Computed values

GGA-PBEsol predicts that MnFe2Al2In in I4/mmm has a density of 7.052 g/cm^3, a nearest-neighbor distance averaged over all atoms of 2.539 Å, a unit-cell edge length a of 4.052 Å, a lattice parameter c of 19.24 Å, a mean nearest-neighbour (NN) distance of aluminum for a coordination number of 8 of 2.558 Å and a mean nearest-neighbour (NN) distance of indium for a coordination number of 8 of 2.646 Å. r²SCAN gives monoclinic VMoC in No. 11 a density of 7.546 g/cm^3, a nearest-neighbor distance averaged over all atoms of 2.047 Å, a unit-cell edge length a of 4.562 Å, a cell parameter along the b axis of 2.974 Å, a lattice parameter c of 5.156 Å and a lattice angle β of the conventional cell of 90.29 deg. r²SCAN predicts that tetragonal ordered Hg0.5Zn0.5PbBi2 in No. 82 has a density of 8.277 g/cm^3, a nearest-neighbor distance averaged over all atoms of 2.826 Å, a unit-cell edge length a of 6.700 Å, a lattice parameter c of 13.55 Å and an avg. NN distance at the Pb site (4 neighbors) of 3.020 Å. r²SCAN gives L12 Pd3Pt in No. 221 (under biaxial strain of -1% in the (001) plane) a density of 14.34 g/cm^3, a nearest-neighbor distance averaged over all atoms of 2.739 Å, a shortest bond length from Pd to its first coordination sphere of 2.739 Å, a maximum first-shell Pd–neighbour separation r_max of 2.773 Å and a strain along the (001) plane normal of 1.477 %. HSE gives rhombohedral LaK2CsI6 in No. 146 a density of 3.391 g/cm^3, a nearest-neighbor distance averaged over all atoms of 3.319 Å, a unit-cell edge length a of 8.910 Å, a lattice parameter c of 23.75 Å and a mean nearest-neighbour (NN) distance of potassium for a coordination number of 6 of 3.588 Å. r²SCAN predicts that Cd2MgSTe2 in Cm has a density of 4.791 g/cm^3, a nearest-neighbor distance averaged over all atoms of 2.605 Å, a unit-cell edge length a of 14.72 Å, a cell parameter along the b axis of 4.458 Å, a lattice parameter c of 6.246 Å and a lattice angle β of the conventional cell of 114.9 deg. r²SCAN gives monoclinic PdCaBr5 in No. 15 a density of 4.253 g/cm^3, a nearest-neighbor distance averaged over all atoms of 2.573 Å, a unit-cell edge length a of 9.529 Å, a cell parameter along the b axis of 9.814 Å, a lattice parameter c of 9.751 Å and a lattice angle β of the conventional cell of 110.8 deg. GGA-PBEsol gives orthorhombic InTe (indium(II) telluride) in No. 58 a density of 6.713 g/cm^3, a nearest-neighbor distance averaged over all atoms of 2.861 Å, a unit-cell edge length a of 4.612 Å, a cell parameter along the b axis of 11.74 Å, a lattice parameter c of 4.429 Å and a mean nearest-neighbour (NN) distance of tellurium for a coordination number of 3 of 2.914 Å. Experiment gives InTe (tetragonal, I4/mcm) a density of 6.29 g/cm³.